crystal & space group & system & functional & remark & result & experimental value \\
\hline
cubic cesium lead trifluoride & - & - & PBE & doubtful; without LO-TO splitting & ω$_{max}$(Γ) 130 cm⁻¹ & - \\
Sc$_3$Ge$_2$N$_3$O$_4$ & I$\bar{4}$m2 & - & r²SCAN & - & m$_e$* 0.95 m_e & - \\
Zn3SSe2 & Cmcm & - & PBE & - & E$_f$ -0.53 eV/atom & - \\
Ba$_3$Ti$_2$SnO$_9$ & Cmmm & - & PBEsol & - & E$_f$ -2.89 eV/atom & - \\
cubic antiperovskite La$_3$AlN & - & at 1 GPa & PBE+D3 & - & average volume per atom 25.3 Å³/atom & - \\
KBiHf$_2$O$_6$ & Amm2 & - & r²SCAN & - & hole effective mass (harmonic mean over directions) 1.753 m_e & - \\
NbVCN & Pmm2 & at 4 GPa & PBE & - & average volume per atom 10.0 Å³/atom & - \\
Mg$_3$STe$_2$ & P3m1 & - & PET-OMAD-S+D3(BJ) (machine-learned potential) & - & average volume per atom 28.3 Å³/atom & - \\
SnSi$_4$C$_5$ & I$\bar{4}$m2 & +5.4% shear strain between [100] and [001] & HSE06 & - & calculated band gap E$_g$ 1.80 eV & - \\
titanium monotelluride & Fm$\bar{3}$m & - & PBEsol & not the ground state; doubtful & avg. Fermi velocity v$_F$ 3.203 10⁵ m/s; total energy with respect to the NiAs structure type 311.5 meV per atom & - \\
silicon carbide & P$\bar{6}$m2 & - & PBEsol & - & electronic density of states near the Fermi level (within about 0.2 eV) 0.283 states/eV per atom; avg. Fermi velocity v$_F$ 10.85 10⁵ m/s; E − E(R3m) 1233 meV per atom & - \\
Al$_3$PAs$_2$ & Imm2 & - & MACE-MPA-0 (machine-learned potential) & - & B$_0$ 89 GPa & - \\
Sn$_5$O$_6$ & P2$_1$/c & +1% uniaxial strain along [001] & PBE+D3(BJ) & - & calculated band gap E$_g$ 1.53 eV & - \\
BaSr$_2$Ti$_3$O$_9$ & P$\bar{3}$m1 & -0.5% biaxial strain in the (0001) plane & r²SCAN & - & energy difference ΔE with respect to the unstrained lattice 0.901 meV per atom; average in-plane normal stress (+ tensile, − compressive) -2.029 GPa & - \\
α-SnO & P4/nmm & - & LDA & - & calculated band gap E$_g$ 0.18 eV & band gap 0.7 eV (indirect, optical absorption) \\
Hf$_2$GeO$_6$ & Immm & - & SevenNet-0 (machine-learned potential) & - & E$_f$ -2.66 eV/atom & - \\
A15 Mo$_3$Ga & - & - & LDA & - & electronic density of states near the Fermi level (within about 0.2 eV) 0.450 states/eV per atom & - \\
Cu2Mn2PAs & P4mm & - & PET-OMat-S (machine-learned potential) & - & average volume per atom 13.1 Å³/atom & - \\
Ga$_2$Al$_2$P$_3$As & Cm & +1% uniaxial strain along [001] & GFN1-xTB (tight binding) & - & energy difference ΔE with respect to the unstrained lattice 0.687 meV per atom; axial stress under uniaxial loading (tensile positive) 0.981 GPa & - \\
Na$_4$CaCS & P$\bar{6}$m2 & +3% shear strain between [11-20] and [0001] & PBEsol & - & mean nearest-neighbour (NN) spacing 2.682 angstrom; shortest C–neighbor distance in the first coordination shell 2.594 angstrom; longest center-to-vertex distance in the C coordination polyhedron 2.594 angstrom & - \\
cadmium metastannate & Cm & - & PBE & - & E$_f$ -1.20 eV/atom & - \\
PbFe2SnO6 & P4/mmm & - & r²SCAN & - & total magnetic moment per atom 0.79 μB/atom & - \\
HfTi$_3$N$_4$ & P$\bar{6}$m2 & - & PBEsol & doubtful: the k-mesh, or the interpolation on it, may be too coarse & electronic density of states near the Fermi level (within about 0.2 eV) 0.322 states/eV per atom & - \\
Ge$_7$C & P3m1 & - & PET-OMat-S (machine-learned potential) & - & B$_0$ 66 GPa & - \\